DFT-HSE06 predicts that Zn₂IrBr₈ (zinc iridium bromide) (C2/m) has a calculated direct gap E_g^dir of 1.06 eV.